intermediate in the aqueous oxidation of the Si-H bond of Si-H on the dimer of a nine-atom cage cut from Si(100) and capped with H (a cluster model of silicon) by H2O2, 3 further explicit waters, etchant at 1 mol/L, multistep oxidation; at this point: adduct / B3LYP-D4/C-PCM / Si-H distance (bond to the leaving group) 1.495 Å / Si-O distance (new bond) 1.955 Å / angle between the new bond and the bond to the leaving group 87 degrees
TiCpNCl2 adsorbed on N/Ti-terminated TiN(100) / rev-vdW-DF2 / Ti-N bond length within the adsorbate 1.73 Å